ωB97M-V//r2SCAN+rVV10 predicts that CO2 on hydroxylated hexagonal La2O3(0001) at 10.0 OH nm⁻² (molecular adsorption, coverage 0.83 nm⁻²) (remark: not checked against measurements; one of several forms of this termination; the surface is metastable, as it has a lower form; a bond of the surface opens) has an adsorbate binding energy Eb (more negative = stronger binding) of -1.57 eV.

RPBE//rev-vdW-DF2 predicts that Cl adsorbed on the Ni/Si-terminated NiSi(111) surface with 2.6 preadsorbed Si atoms per nm² (cell cross-section 1.16 nm^2) (remark: the same calculation in rev-vdW-DF2 missed its lab check on clean surfaces) has an adsorption energy ΔE_ads (exothermic negative) of -3.17 eV and an adsorption energy relative to that on the clean surface (positive = destabilized) of 0.28 eV.

rev-vdW-DF2 predicts that CpH adsorbed on bare CoSi2(111), ending in a Si-Co-Si trilayer (molecular adsorption, coverage 0.91 nm⁻²) (remark: not checked against measurements) has an adsorbate binding energy Eb (more negative = stronger binding) of -1.27 eV.

vdW-DF2 predicts that CH3 adsorbed on the clean W(110) surface (molecular adsorption, coverage 0.88 nm⁻²) (remark: the same calculation in r2SCAN+rVV10 missed its lab check) has an adsorbate binding energy Eb (more negative = stronger binding) of -1.91 eV.

rev-vdW-DF2//r2SCAN+rVV10 gives atomic Br adsorbed on fluorinated monoclinic HfO2(-111), with 18.3 F per nm² (adsorbate surface density 0.76 × 10¹⁸ m⁻²) (remark: not checked against measurements; the surface is metastable, as it has a lower form; a bond of the surface opens) an adsorbate binding energy Eb (more negative = stronger binding) of -0.34 eV and a binding energy relative to ½ Br2 (negative = more stable than ½ Br2) of 0.90 eV.

rev-vdW-DF2 predicts that phenol adsorbed on bare Co(0001) (molecular adsorption, coverage 1.19 nm⁻²) (remark: the same calculation in r2SCAN+rVV10 missed its lab check) has an adsorbate binding energy Eb (more negative = stronger binding) of -1.56 eV.

rev-vdW-DF2 gives EtOH adsorbed on bare cubic TaN(100), distorted (molecular adsorption, coverage 0.65 nm⁻²) (remark: the same calculation in r2SCAN+rVV10 missed its lab check; the thin slab distorts; the surface is metastable, as it has a lower form) an adsorbate binding energy Eb (more negative = stronger binding) of -1.10 eV.

rev-vdW-DF2 gives C2H2 adsorbed on Si-terminated HfSi(210) (axes b < c < a) (remark: this method missed its lab check) an adsorption energy ΔE_ads (exothermic negative) of -2.41 eV and a formation energy ΔEf with respect to gaseous CH4 and H2 of 2.09 eV.

ωB97M-V//r2SCAN+rVV10 predicts that aniline adsorbed on Ge(100)-(2×1), with one H on each dimer atom (coverage 0.78 per nm², intact) (remark: not checked against measurements) has an adsorbate binding energy Eb (more negative = stronger binding) of -0.47 eV.

HSE06-D3//r2SCAN+rVV10 predicts that ZnEt2 adsorbed on bare α-MoO3(010) (coverage 0.77 per nm², intact) (remark: not checked against measurements; the program warned about an electronic state; the gap nearly closes, so it's sensitive to the cell and method; at best metastable, as a reacted form is lower in r2SCAN+rVV10) has an adsorbate binding energy Eb (more negative = stronger binding) of -0.46 eV.

rev-vdW-DF2 predicts that SiH3(NEt2) adsorbed on bare C54-TiSi2(001) (coverage 0.64 per nm², intact) (remark: not checked against measurements; the thin slab distorts; the surface is metastable, as it has a lower form; a bond of the surface opens) has an adsorbate binding energy Eb (more negative = stronger binding) of -1.47 eV.

ωB97M-V//r2SCAN+rVV10 predicts that SeEt2 adsorbed on α-cristobalite SiO2(101) with 4.9 single silanols per nm² (molecular adsorption, coverage 0.61 nm⁻²) (remark: the same calculation in r2SCAN+rVV10 missed its lab check) has an adsorbate binding energy Eb (more negative = stronger binding) of -0.70 eV.

rev-vdW-DF2//r2SCAN+rVV10 predicts that benzene adsorbed on hydroxylated α-Al2O3(0001), with 15.3 bridging OH per nm² (coverage 0.73 per nm², intact) (remark: not checked against measurements) has an adsorbate binding energy Eb (more negative = stronger binding) of -0.42 eV.

RPBE-D3//r2SCAN+rVV10 gives benzaldehyde adsorbed on bare monoclinic WO3(001) (coverage 0.92 per nm², intact) an adsorbate binding energy Eb (more negative = stronger binding) of -0.93 eV.

r2SCAN+rVV10//rev-vdW-DF2 gives cyclo-CH2CH2CH2CH2CHCH_ads at the Ir(211) surface (remark: the same calculation in rev-vdW-DF2 missed its lab check) an adsorption energy ΔE_ads (exothermic negative) of -2.48 eV and a formation energy ΔEf with respect to gaseous CH4 and H2 of 3.43 eV.

vdW-DF2 gives EtNH2 adsorbed on bare Mo(110) (molecular adsorption, coverage 0.89 nm⁻²) (remark: the same calculation in r2SCAN+rVV10 missed its lab check) an adsorbate binding energy Eb (more negative = stronger binding) of -1.04 eV.